According to harmonic transition-state theory on r2SCAN+rVV10//rev-vdW-DF2, the reaction Rh(EtCp)(chd)* → Rh(cyclo[C(CHCH3)CHCHCHCH])(chd)* + H* on Rh(111) (chd: 1,3-cyclohexadiene) (remark: the same calculation in rev-vdW-DF2 missed its lab check on barriers; an adsorbate's ring lies on the surface, and has nearly left its metal; the slab's lower magnetic state isn't used) has a log10 of the site-normalized backward rate constant in s⁻¹ at unit coverages, 300 °C of -9.6.

At the hybrid DFT (HSE06) level, W on Hf's site next to a vacancy of Zr in HfZrO4 (Pc) (polar orthorhombic phase, Hf and Zr in alternate (001) planes, charge -1, spin 1/2, about C1 symmetry, nucleus: W with 7 O at 1.82 to 2.38 Å, part of the defect, 4.86 Å from the atom with the most spin) (remark: transition-metal guests' couplings missed their lab check; this charge is never the stable one; the isotropic part lacks core polarization; in a test radical the isotropic part was over 25% off the all-electron value) shows a b(¹⁸³W) (hyperfine tensor with A∥ = a + 2b) of 0.03 MHz.

At the hybrid DFT (HSE06) level, interstitial Co diffusion in cubic yttrium oxide (path: the lowest for long-range travel, charge +1) (remark: not checked against measurements) shows a migration energy of 1.18 eV and a migration volume (positive if pressure raises the barrier) of 3.1 Å^3.

At the DFT (LDA) level, perovskite BaTiO3 with 2 Nd substituting for Ba and 1 Ba vacancy per 8 formula units (minimum-energy configuration among those sampled, fully optimized, P4mm symmetry, a ≤ b ≤ c in pseudocubic notation) (remark: the same calculation in r2SCAN+rVV10 missed its lab check; the cell is polar, so this may be a frozen ferroelectric's response) shows a soft-mode frequency along the a axis of 57 cm⁻¹, a soft-mode frequency ω_s in the b direction of 57 cm⁻¹, a soft-mode frequency (E ∥ c) of 72 cm⁻¹, a soft-mode fraction of the ionic dielectric constant along a of 0.72, a soft-mode share of the b-axis lattice permittivity of 0.72 and a soft-mode fraction of the ionic dielectric constant along c of 0.27.